With DFT (r2SCAN), we obtain for ThPd2Ge2 in I4/mmm a formation enthalpy of -0.84 eV/atom.
With DFT (r2SCAN), we obtain for Pt5SbP in P4/mmm a formation enthalpy of -0.27 eV/atom.
Calculations on barium hexafluoronickelate(IV) (BaNiF6) in R-3m with r2SCAN+U yield a formation enthalpy of -2.69 eV/atom.
With DFT (r2SCAN), we obtain for Li2SrTiS4 in I-42m a formation enthalpy of -1.74 eV/atom.
With DFT (r2SCAN), we obtain for MnNi5 in P2/m a formation enthalpy of -0.06 eV/atom.
With DFT (r2SCAN), we obtain for La3Cu4Ge4 in Immm a formation enthalpy of -0.64 eV/atom.
Calculations on CsLa4Sb2 in P4/mmm with DFT (PBE) yield a formation enthalpy of -0.63 eV/atom.
With r2SCAN+rVV10, we obtain for TlCuSiTe4 in I-4 a formation enthalpy of -0.11 eV/atom.
With DFT (r2SCAN), we obtain for KLi5Nb6O12 in P-3m1 a formation enthalpy of -2.56 eV/atom.
Calculations on Ca2MgO2Br2 in I4/mmm with r2SCAN+rVV10 yield a formation enthalpy of -2.73 eV/atom.
Calculations on AlB2-type yttrium diboride with DFT (PBE) yield a formation enthalpy of -0.58 eV/atom.
Calculations on CALYO (CaYAlO4) in I4mm with DFT (r2SCAN) yield a formation enthalpy of -3.50 eV/atom.
Calculations on AcAlF6 in R-3 with r2SCAN+rVV10 yield a formation enthalpy of -4.28 eV/atom.
With DFT (r2SCAN), we obtain for Pd3In5 in R-3m a formation enthalpy of -0.51 eV/atom.
With DFT (r2SCAN), we obtain for β-lutetium pyrosilicate a formation enthalpy of -3.48 eV/atom.
Calculations on Tl2BeTe2 in P-4m2 with r2SCAN+rVV10 yield a formation enthalpy of -0.26 eV/atom.
Calculations on Rb3WO4F in I4/mcm with DFT (r2SCAN) yield a formation enthalpy of -2.47 eV/atom.
With DFT (r2SCAN), we obtain for Sc3Cu4Si4 in Immm a formation enthalpy of -0.65 eV/atom.
Calculations on K2ZrO2S in Cmcm with DFT (r2SCAN) yield a formation enthalpy of -2.43 eV/atom.
With DFT (r2SCAN), we obtain for Mg10Pd11Au2 in I4/mmm a formation enthalpy of -0.64 eV/atom.
With r2SCAN+D3, we obtain for LaBr2F in P63/mmc a formation enthalpy of -3.06 eV/atom.
Calculations on Ba2NiThO6 in Fm-3m with r2SCAN+U yield a formation enthalpy of -2.73 eV/atom.
With DFT (r2SCAN), we obtain for Li3LaAs2 in P-3m1 a formation enthalpy of -1.18 eV/atom.
With r2SCAN+rVV10, we obtain for BaYAgTe3 in Cmcm a formation enthalpy of -1.49 eV/atom.
With DFT (r2SCAN), we obtain for BaTm2O4 in Pnma a formation enthalpy of -3.68 eV/atom.
With r2SCAN+rVV10, we obtain for Th2ZnP2O2 in P-4m2 a formation enthalpy of -2.44 eV/atom.
With DFT (r2SCAN), we obtain for YZnAsO in R-3m a formation enthalpy of -2.03 eV/atom.
With DFT (r2SCAN), we obtain for Dy3Ni6Si2 in Im-3m a formation enthalpy of -0.67 eV/atom.
With DFT (r2SCAN), we obtain for pyrochlore lead titanium oxide a formation enthalpy of -2.33 eV/atom. As measured, PbTiO3 (tetragonal, P4mm) has a formation enthalpy of -1145.2 kJ/mol, or -2.3738 eV/atom (298 K).
With r2SCAN+rVV10, we obtain for Ba2Cu2ThTe5 in Cm a formation enthalpy of -1.23 eV/atom.
With DFT (r2SCAN), we obtain for orthorhombic dicalcium germanide a formation enthalpy of -0.72 eV/atom.
Calculations on Ca2NdMg4Ge4 in Immm with DFT (PBEsol) yield a formation enthalpy of -0.56 eV/atom.